crystal, space group, case, method, remark, result
In3Al3P5As, #1, "Si-for-In substitution (site 2 of 3), 1 in 6", HSE06, -, computed gap between filled and empty levels 0.000 eV
Ti2AlC MAX phase, #194, "vanadium-for-Al substitution, 1 in 8", r2SCAN+D3(BJ)-ATM, -, substitution energy 1.72 eV
Ga5BN6, #189, -, RPA@r2SCAN, doubtful: the cell and its end members may not have kept one structure, energy of mixing from BN and GaN in the P-6m2 structure 135.8 meV/atom
MgMnHfSe4, Imma, "neutral Hf-on-Mn antisite, 28-atom cell, from the pure elements", PET-OMat-S (machine-learned potential), -, defect formation energy -1.50 eV
MgPb2S2Se, #156, "Sb-for-Se substitution, 1 in 4", r2SCAN, -, lattice constant a 4.098 Å; lattice constant c 10.28 Å; mean distance from the doped site to its 6 nearest neighbours 2.976 Å; change in volume per atom 1.474 %
Bi2Sb4STe8, #1, "As-for-Bi substitution (next to 2 S and 4 Te), 1 in 4", PET-OMat-S+D3(BJ) (machine-learned potential), -, substitution energy 0.70 eV
Hf3Pt2Ag3, #189, -, HSE06, -, volume 19.1 Å³ per atom
Pt2In3, #164, "Fe-for-In substitution (6-fold site), 16.7% Fe", PBEsol+DMFT, -, largest lasting moment of a d shell in the paramagnet 2.931 μB; largest instantaneous moment of a d shell 3.034 μB
Ca2Bi2SbPO8, #8, -, r2SCAN, -, volume 17.2 Å³ per atom
KNaH2, P4/mmm, -, GW (G₀W₀@PBE), -, computed band gap 4.66 eV
MgLaAu4Zn2, R-3m, "Li substituting for Mg, 1 in 4", PBEsol, doubtful, substitution energy 0.02 eV
1T-PdTe2, -, "Re-for-Pd substitution, 1 in 9", PBEsol, -, substitution energy 2.08 eV